crystal; symmetry; system; theory; remark; result
PtAl₂; Fm-3m; Pd diffusing by the vacancy mechanism, Al-site substitutional–vacancy pair, vacancy also on the Al site; r²SCAN; -; "Bader charge of Pd (in the lowest state) -0.96 e; magnetic moment of Pd (in the lowest state) 0 μB; relaxation volume (in the lowest state) -8.7 Å³; shortest Pd-Al distance (in the lowest state) 2.59 Å; shortest Pd-Pt distance (in the lowest state) 2.87 Å"
amorphous In-Ga-Zn oxide (In:Ga:Zn = 3:2:1); -; "O atom (bonded to 3 In and 1 Ga; to 2 In and 1 Ga without the defect; 3.96 Å from the defect) at interstitial H (charge -1; as a hydroxyl; nearest metals Ga at 2.3 Å, Ga at 2.5 Å, In at 2.6 Å, In at 3.1 Å and In at 3.2 Å)"; LAK on r2SCAN geometries; "such values missed their lab check; a learned potential made the glass; metals trap two of the electrons, and in HSE06 such forms are almost never as stable as charge +1; includes a lasting rearrangement of the glass"; quadrupole coupling C_Q of ¹⁷O -1.88 MHz
cubic diamond (C); -; Mg–N defect pair (Mg_{C}–N_{C}), charge 0, spin 1/2, about Cs symmetry, nucleus: C with 4 C at 1.52 to 1.55 Å, 2.29 Å from the atom with the most spin; HSE06; -; "isotropic ¹³C hyperfine coupling a 31.3 MHz; axial ¹³C hyperfine coupling b (A∥ = a + 2b) 5.40 MHz; net spin on the atom (in its Voronoi cell) 0.040 electrons; net s spin on the atom (in its PAW sphere) 0.005 electrons; net p spin on the atom (in its PAW sphere) 0.026 electrons"
clean Al(111); -; "surface Al atom (bonded to H and 8 Al; 0.3 Å above the adsorbate-free surface's top heavy atom) beside the adsorbed product of the step SiH4 → SiH3* + H*, adsorbate coverage of 0.91 per nm²"; r2SCAN+rVV10; the product may have lower forms; "bond length Al-H 1.62 Å; shortest bond length Al-Al 2.82 Å; longest bond length Al-Al 3.01 Å"
H/Ge(001)-(2×1), H-covered everywhere but the reaction site; -; reaction InCl3(g) → InCl2* + Cl* (dissociative adsorption) at the two atoms of one dimer (bare Ge and bare Ge), 2.56 nm² simulation cell; rev-vdW-DF2//r2SCAN+rVV10; "r2SCAN+rVV10 missed its lab check on barriers; a higher saddle may lie on the way; no saddle was found"; activation barrier (from the start of the path) 0.09 eV
gas-phase protolysis NbCp(CO)4 + N2H4 → Nb(NH2NH)(CO)4 + CpH; -; -; transition-state theory with Eckart tunneling on r2SCAN-D4//ωB97X-D3(BJ); the same calculation in ωB97M-V missed its lab check on rates; "log10 of the rate constant in cm³ molecule⁻¹ s⁻¹ (100 °C, high-pressure limit) -29.3; log10 of the rate constant in cm³ molecule⁻¹ s⁻¹ (200 °C, high-pressure limit) -26.3; log10 of the rate constant in cm³ molecule⁻¹ s⁻¹ (300 °C, high-pressure limit) -24.3; log10 of the rate constant in cm³ molecule⁻¹ s⁻¹ (400 °C, high-pressure limit) -22.9"
amorphous In2O3; -; "In atom (bonded to 5 O; to 6 O without the defect; 2.66 Å from the defect) at an O vacancy (charge 0; the missing O was bonded to 4 In; nearest metals In at 1.7 Å, In at 2.0 Å, In at 2.3 Å, In at 2.7 Å and In at 3.4 Å)"; r²SCAN; "not checked against measurements; a learned potential made the glass; with the core hole its sign may differ"; "initial-state In 1s binding-energy shift (relative to its element's mean in the defect-free film) 0.27 eV; initial-state In 1s binding-energy shift (relative to the same atom without the defect) 0.03 eV"
H₂ adsorbed on the Mo(321) surface precovered with 7.2 × 10^14 Br atoms/cm²; -; periodic surface cell of 1.11 square nanometres; optB88-vdW//rev-vdW-DF2; "the same calculation in rev-vdW-DF2 missed its lab check on clean surfaces; it may split as it lands"; change in adsorption energy from the clean surface (positive if weaker) 0.23 eV